Within hybrid DFT (HSE06), Ga3O3N [R-3m] is found to have a calculated direct gap E_g^dir of 3.43 eV and a calculated E_gap with SO coupling of 3.43 eV.

BaCuV₂O₇ [No. 62] was studied in DFT (r2SCAN), where its calculated direct gap E_g^dir equals 1.46 eV.